DFT results

Pd<sub>4</sub>SiGe<sub>3</sub> (Pm) by r2SCAN → density of electronic states g(E) within roughly 0.4 eV on either side of the Fermi level 0.263 states/eV per atom